Computed values

| Formula | Space group | System | Theory | Result |
|---|---|---|---|---|
| PdAuAgCu | P4mm | Hg substituting for Au, 1 in 8 | DFT-HSE06 | DOS within ~0.4 eV of E_F 0.207 states/eV per atom |
| PdCu6 | R-3m | Ag substituting for Cu (site 3 of 3), 1 in 24 | DFT-HSE06 | DOS within ~0.4 eV of E_F 0.227 states/eV per atom |
| GeS | Amm2 | - | DFT-r2SCAN | DOS within ~0.4 eV of E_F 0.064 states/eV per atom |
| Ca1 Cd3 O4 | P4/mmm, no. 123 | Sb atom occupying a Cd lattice site (site 2 of 2), 16.7% Sb | DFT-r2SCAN | DOS within ~0.4 eV of E_F 0.113 states/eV per atom |
| Mo1 Nb2 Si2 | P4/mbm, no. 127 | Cr atom occupying a Mo lattice site, 1 in 6 | DFT-HSE06 | DOS within ~0.4 eV of E_F 0.439 states/eV per atom; spin polarisation of the electronic states near the Fermi level 0.49 %; max. atomic spin moment m_s 3.375 μ_B |
| Pt3 W1 | Pmmn, no. 59 | - | HISS | DOS within ~0.4 eV of E_F 0.406 states/eV per atom |
| Cu5 Si1 | P-62m, no. 189 | neutral vacant Cu site (next to 10 Cu and 2 Si), 36-atom cell | DFT-PBEsol | DOS within ~0.4 eV of E_F 0.338 states/eV per atom |
| Co3Ag2 | P3m1 | - | SOGGA | DOS within ~0.4 eV of E_F 0.939 states/eV per atom; spin polarisation of the electronic states near the Fermi level -63.17 %; max. atomic spin moment m_s 1.842 μ_B |
| Nb1 Ru2 Zr1 | Fm-3m, no. 225 | - | DFT-PBEsol | DOS within ~0.4 eV of E_F 1.033 states/eV per atom |
| Mo1 Pt3 | Pmmm, no. 47 | Ni atom occupying a Pt lattice site (next to 4 Mo and 8 Pt), 8.33% Ni | r2SCAN+rVV10+SOC | DOS within ~0.4 eV of E_F 0.789 states/eV per atom |
| ordered Sn0.5Ge0.5 | R3m, no. 160 | neutral native Ge interstitial, 32-atom cell | DFT-r2SCAN | DOS within ~0.4 eV of E_F 0.134 states/eV per atom |
| Ag4 Ba2 Ga1 Zn3 | P-4m2, no. 115 | - | DFT-r2SCAN | DOS within ~0.4 eV of E_F 0.500 states/eV per atom |